First-principles data

Crystal	Space group	System	Theory	Remark	E − E(P3m1) [meV/atom]
B1 silicon carbide	-	-	SCAN	doubtful: it includes the strain energy of another functional's geometry	824.7
CuPt-ordered GaInSb₂	-	-	PBE	-	-11.50
Zn2SSe	R3m	-	PBEsol	-	-1.71
CoZnO2	R-3m	started as C2/m	PBE+U	doubtful: it includes the strain energy of another functional's geometry	90.13